{"compound": "amorphous SiO2 surface bearing 4.1 Si-CH3 groups per square nanometer", "system": "etch step (*O)2Si(CH3)2 + HF(g) + NH3(g) → (*O)2SiF(CH3) + CH4(g) + NH3(g) (HF replacing CH3, with NH3 as the proton's relay), at the Si that starts bonded to O at 1.64, O at 1.65, C at 1.84 and C at 1.85 Å, whose 1.84 Å bond breaks, 1.45 nm² cell", "method": "RPBE//r2SCAN+rVV10", "remark": "not checked against measurements; one patch of a glass that a learned potential made; one site of one small amorphous model", "ΔE_ads of the co-adsorbed reactant pair (negative if favorable) [eV]": -0.49}
{"compound": "β-Si3N4(0001) with a mixed termination of 6.0 NH2 nm⁻² and 6.0 NH nm⁻²", "system": "etch step (*N)2(*NH)SiCl + HF(g) + H2O(g) → (*N)2(*NH)SiF + HCl(g) + H2O(g) (HF replacing Cl, with H2O as the proton's relay), 1.50 nm² cell", "method": "HSE06-D3(BJ)//r2SCAN+rVV10 with a ωB97M-V cluster correction", "remark": "not checked against measurements", "ΔE_ads of the co-adsorbed reactant pair (negative if favorable) [eV]": -1.34}